Compound & Symmetry & Case & Method & Remark & Volume [Å³/atom] \\
\hline
NbSi3C2Ge2 & P3m1 & at 2 GPa & PBEsol & - & 14.1 \\
BaPI & No. 9 & biaxially strained by -2.4% in the (100) plane & SevenNet-l3i5 (machine-learned potential) & doubtful: it relaxed to a cell whose proportions differ from the given one's by over 8% & 36.9 \\
Pt2Ni2GeSi3 & No. 6 & biaxially strained by +1.6% in the (100) plane & PBEsol & - & 14.1 \\
Ti2TaWCo8 & No. 160 & biaxially strained by +2% in the (0001) plane & SevenNet-0 (machine-learned potential) & - & 12.6 \\
FeNi2TeO6 & R3 & +2% biaxial strain in the (0001) plane & PBE & not the ground state & 11.2 \\
lanthanum digermanide (LaGe2) & No. 191 & - & PBEsol & - & 23.2 \\
In3GaSe4 & No. 156 & biaxially strained by -1% in the (0001) plane & PET-OMAD-S+D3(BJ) (machine-learned potential) & - & 25.9 \\
CsPbSnI5 & No. 69 & - & PBE & - & 44.5 \\